Computed values

formula & symmetry & system & functional & remark & ΔH$_{f}$ [eV atom⁻¹] & experiment \\
\hline
B6 N1 Sb5 & #25 & - & PET-OMat-S (machine-learned potential) & - & 0.50 & - \\
Ag2 Cu1 Se4 Sn1 & #82 & - & PBEsol & - & -0.18 & - \\
Cu1 Nb3 Ru4 & #139 & - & MS1 & doubtful: it includes the strain energy of another functional's geometry & -0.28 & - \\
Cd4SeSPo2 & Aem2 & - & PBEsol & - & -0.37 & - \\
Cd4 Hg2 Se1 Te5 & #8 & - & PET-OMat-S (machine-learned potential) & - & -0.37 & - \\
Mg1 Te3 Zn2 & #8 & - & PBEsol & - & -0.52 & - \\
C$_{10}$H$_{10}$Au$_{2}$Cl$_{2}$N$_{2}$O$_{2}$ & #2 & - & rVV10 & - & -0.22 & - \\
Ba2VO3H & Immm & - & r2SCAN+rVV10 & - & -2.48 & - \\
ScTiRuIn & P4mm & - & SCAN & - & -0.65 & - \\
Fe4 Pd1 Sc5 & #123 & - & MACE-MPA-0 (machine-learned potential) & doubtful: it relaxed to a cell whose proportions differ from the given one's by over 8% & -0.23 & - \\
Nb5 Se2 & #139 & - & r2SCAN+D3(BJ) & - & -0.53 & - \\
Ge1 O8 Sn3 & #21 & - & PBEsol & - & -1.64 & - \\
Hf3 Sb4 & #139 & - & r2SCAN & - & -0.44 & - \\
copper aluminum disulfide (CuAlS$_{2}$) & #166 & - & WC & doubtful: it includes the strain energy of another functional's geometry & -0.75 & - \\
Ge1 Sb1 Zn1 & #164 & - & LAK & doubtful: it includes the strain energy of another functional's geometry & 0.03 & - \\
Cr2 Fe5 Ni1 & #139 & - & r2SCAN+rVV10 & doubtful & 0.09 & - \\
Cu2 Te3 Zr1 & #11 & - & LDA & doubtful: it includes the strain energy of another functional's geometry & -0.40 & - \\
3R-CuCNS & - & - & RPA@r2SCAN & - & 0.13 & - \\
Al4 Cu1 Rh1 & #12 & - & HSE06 & - & -0.50 & - \\
Al4 As3 In1 P2 & #44 & - & PBEsol & - & -0.43 & - \\
Nb2InC MAX phase & P63/mmc & - & PET-OMat-S (machine-learned potential) & - & -0.45 & - \\
Co3 Fe2 Ni1 Pt2 & #119 & - & HSE06 & doubtful: it includes the strain energy of another functional's geometry & -0.30 & - \\
TiFeCoIn & F-43m & - & PET-OMat-S (machine-learned potential) & - & -0.17 & - \\
Ba1 Hf1 O6 Pb2 & #216 & - & HSE06 & - & -2.18 & - \\
C1 Ge4 Si7 & #156 & - & PBEsol & - & 0.22 & - \\
NaLiSn2Cl6 & R3 & - & LDA & doubtful: it includes the strain energy of another functional's geometry & -1.48 & - \\
Ge1 Mg3 O4 & #166 & - & SevenNet-0 (machine-learned potential) & - & -2.17 & - \\
Cu4 Ni4 Ru1 & #139 & - & r2SCAN+rVV10 & doubtful: it includes the strain energy of another functional's geometry & 0.14 & - \\
hedenbergite (CaFeSi$_{2}$O$_{6}$) & - & ferromagnetic order & PBEsol & - & -2.59 & CaFeSi2O6 (hedenbergite, C2/c): formation enthalpy -2844.2 kJ/mol (298 K) \\
C2 Mo1 Nb1 & #189 & - & PET-OMat-S (machine-learned potential) & - & -0.20 & - \\
In1 N4 Sc1 Y2 & #25 & - & LDA & doubtful: it includes the strain energy of another functional's geometry & -1.81 & - \\
zirconium monosulfide (ZrS) & #129 & - & PET-OMat-S (machine-learned potential) & - & -1.48 & - \\